First-principles data

[MS1] Au3NbS3Te (R3m): reciprocal of the direction-averaged inverse hole effective mass = 0.439 m_e
[AM05] Sr2SbCl (R-3m): reciprocal of the direction-averaged inverse hole effective mass = 0.469 m_e, Hill shear modulus = 14.65 GPa, isotropic Young's modulus in the Voigt–Reuss–Hill (VRH) scheme = 37.14 GPa, stiffness matrix element C11 = 53.99 GPa, stiffness matrix element C12 = 22.11 GPa
[BEEF-vdW] TlZrS2Cl (P21/m) (remark: doubtful): reciprocal of the direction-averaged inverse hole effective mass = 0.872 m_e
[DFT (LDA)] CsBrCl2 (caesium dichlorobromide) (R-3m): reciprocal of the direction-averaged inverse hole effective mass = 1.565 m_e, Hill shear modulus = 9.42 GPa, isotropic Young's modulus in the Voigt–Reuss–Hill (VRH) scheme = 24.36 GPa, stiffness matrix element C11 = 34.84 GPa, stiffness matrix element C12 = 14.48 GPa
[OFR2] Ge2PtS6 (C2/m): reciprocal of the direction-averaged inverse hole effective mass = 0.665 m_e
[r2SCAN+rVV10] CaCd2ZnO4 (Imma) (remark: doubtful): reciprocal of the direction-averaged inverse hole effective mass = 0.804 m_e
[DFT (r2SCAN)] Al2TaNbO8 (Immm): reciprocal of the direction-averaged inverse hole effective mass = 1.646 m_e, highest phonon frequency at q = 0 for the cell used in the calculation = 854.0 1/cm
[DFT (LDA)] MgZnY4O8 (F-43m): reciprocal of the direction-averaged inverse hole effective mass = 1.143 m_e
[DFT (r2SCAN)] Ca4MgZnO6 (C2/m) (remark: doubtful): reciprocal of the direction-averaged inverse hole effective mass = 1.550 m_e
[DFT-PBEsol] Ba2CaMg6Sb6 (P-31m): reciprocal of the direction-averaged inverse hole effective mass = 0.221 m_e, Hill shear modulus = 25.81 GPa, isotropic Young's modulus in the Voigt–Reuss–Hill (VRH) scheme = 63.76 GPa, highest phonon frequency at q = 0 for the cell used in the calculation = 247.3 1/cm, enthalpy of mixing ΔH_mix from the P-3m1 end members CaMg2Sb2 and BaMg2Sb2 = 13.16 meV per atom, Poisson's ratio (Voigt–Reuss–Hill average) = 0.235
[TM] Al3GaPAsSb2 (Amm2): reciprocal of the direction-averaged inverse hole effective mass = 0.200 m_e
[DFT (LDA)] NaAg3HfSe4 (P-43m): reciprocal of the direction-averaged inverse hole effective mass = 0.562 m_e, Hill shear modulus = 10.63 GPa, isotropic Young's modulus in the Voigt–Reuss–Hill (VRH) scheme = 29.41 GPa, stiffness matrix element C11 = 66.77 GPa, stiffness matrix element C12 = 29.31 GPa
[r2SCAN+rVV10] TiSn3S5Se3 (P3m1): reciprocal of the direction-averaged inverse hole effective mass = 0.256 m_e, Hill shear modulus = 21.89 GPa, isotropic Young's modulus in the Voigt–Reuss–Hill (VRH) scheme = 54.40 GPa, stiffness matrix element C11 = 129.2 GPa, stiffness matrix element C12 = 33.59 GPa
[DFT (r2SCAN)] InBiV2O8 (I-4m2): reciprocal of the direction-averaged inverse hole effective mass = 1.335 m_e, highest phonon frequency at q = 0 for the cell used in the calculation = 907.6 1/cm
[DFT (r2SCAN)] ZrAuGa (F-43m): reciprocal of the direction-averaged inverse hole effective mass = 0.557 m_e
[DFT-PBEsol] BeNbOsGa (F-43m) (remark: doubtful: the gap is so narrow that the bands may be inverted): reciprocal of the direction-averaged inverse hole effective mass = 0.366 m_e
[rMS-RPBEl] Cd3In2GaP3Se3 (Cm): reciprocal of the direction-averaged inverse hole effective mass = 0.163 m_e, enthalpy of mixing ΔH_mix from the R3m end members CdInPSe and CdGaPSe = -2.138 meV per atom
[DFT (r2SCAN)] Ba2AuO2Br (R-3m) (remark: doubtful): reciprocal of the direction-averaged inverse hole effective mass = 4.553 m_e
[DFT-PBEsol] CsRb3Pt2H4 (Amm2): reciprocal of the direction-averaged inverse hole effective mass = 0.781 m_e, Hill shear modulus = 7.85 GPa, isotropic Young's modulus in the Voigt–Reuss–Hill (VRH) scheme = 20.37 GPa, highest phonon frequency at q = 0 for the cell used in the calculation = 1982 1/cm, Poisson's ratio (Voigt–Reuss–Hill average) = 0.298, longitudinal sound speed in the polycrystalline material = 2.202 km s⁻¹
[DFT (r2SCAN)] BaSr2Mg6N6 (P-31m): reciprocal of the direction-averaged inverse hole effective mass = 0.538 m_e, highest phonon frequency at q = 0 for the cell used in the calculation = 524.1 1/cm, enthalpy of mixing ΔH_mix from the P-3m1 end members SrMg2N2 and BaMg2N2 = 11.45 meV per atom
[DFT (LDA)] MgCd2ZnO4 (Pm): reciprocal of the direction-averaged inverse hole effective mass = 0.425 m_e
[r2SCAN+rVV10] Ga5Sc3N8 (P3m1): reciprocal of the direction-averaged inverse hole effective mass = 0.688 m_e
[DFT (r2SCAN)] ZnGeAsSb (Cc): reciprocal of the direction-averaged inverse hole effective mass = 0.053 m_e
[DFT (r2SCAN)] NaSr2LaS4 (P2/m): reciprocal of the direction-averaged inverse hole effective mass = 0.925 m_e